First-principles data

CdSrBiAsO₆ in R3 / SCAN (remark: doubtful: it includes the strain energy of another functional's geometry) / energy of formation: -1.71 eV per atom
InAlGa2P4 in Amm2 / hybrid DFT (HSE06) / calculated smallest direct gap: 2.130 eV
MnCo₃Ga₄ in P4/mmm, ε_[001] = +3%, uniaxial / DFT (r2SCAN) / mean transverse strain: -0.308 %
quaternary Heusler CrFeCoGa / SCAN (remark: doubtful: it includes the strain energy of another functional's geometry) / energy of formation: 0.02 eV per atom
clausthalite (lead(II) selenide), applied [001]–[110] shear of +3.6% / DFT (r2SCAN) (remark: without LO-TO splitting) / top optical phonon: 41 cm⁻¹ [observed: unstrained PbSe (NaCl type, Fm-3m): zone-centre TO phonon 44 cm⁻¹ (77 K)]
ordered Cd₀.₅Hg₀.₅S in R3m / PET-OMat-S (machine-learned potential) / volume: 26.5 Å³ per atom
TiCu₂Si in P4/mmm / DFT (PBEsol) / elastic Debye temperature: 476.5 K
Pt₅InP in P4/mmm / DFT (r2SCAN) / density of states within about 0.2 eV of the Fermi level: 0.171 states/eV per atom
Ba₂CaSeO₆ in Fm3̄m / DFT (PBEsol) / highest zone-centre vibration of the computed cell: 705.0 cm⁻¹ / energy of mixing from Ba3SeO6 and Ca3SeO6 in the R-3 structure: -102.8 meV/atom
SbClBr₂ in P1 / SOGGA11 (remark: doubtful: it includes the strain energy of another functional's geometry) / energy of formation: -0.49 eV per atom
ordered Cd₂Sn₀.₅Ge₀.₅O₄ in C2/m, +1.5% isotropic strain within the (010) plane / optB86b-vdW / calculated smallest direct gap: 0.362 eV
ordered CaCuAs₀.₅Sb₀.₅ in Amm2 / optB88-vdW / density of states within about 0.4 eV of the Fermi level: 0.170 states/eV per atom
HSF in P2₁2₁2₁ / rVV10 (remark: doubtful: it relaxed to a cell whose proportions differ from the given one's by over 8%) / volume: 12.3 Å³ per atom
KS₈ in I4̄m2 / DFT (r2SCAN) / lattice constant a: 6.984 Å / lattice constant c: 10.90 Å / density: 1.847 g/cm³ / mean distance to the nearest neighbour: 2.071 Å / mean distance from S to its nearest neighbour: 1.919 Å
aluminum nitride (AlN), applied [11̄00]–[112̄0] shear of +1.5% / TASK / calculated smallest direct gap: 5.985 eV [observed: unstrained AlN (hexagonal, P63mc): band gap 5.9 eV (293 K)]
Pt₅Ag₃ in R3̄m / PET-MAD-S 1.6 (machine-learned potential) / elastic constant C44: 31.87 GPa / Poisson's ratio (Hill average): 0.361 / longitudinal speed of sound in a polycrystal: 3.879 km/s / transverse speed of sound in a polycrystal: 1.810 km/s / elastic Debye temperature: 241.1 K